r²SCAN on r²SCAN+rVV10 geometries gives a surface Ir atom (bonded to H and 9 Ir; 1.2 Å below the adsorbate-free surface's top heavy atom) beside intact adsorbed SiH2(NMe2)2 on Ir(111)-(2×2) with 0.25 ML of O in fcc sites (coverage 0.98 per nm²) (remark: at best metastable, as a reacted form is lower) a ground-state QTAIM charge of Ir of -0.02 e and an atoms-in-molecules (AIM) charge on Ir with the core vacancy present and its charge counted of -0.18 e.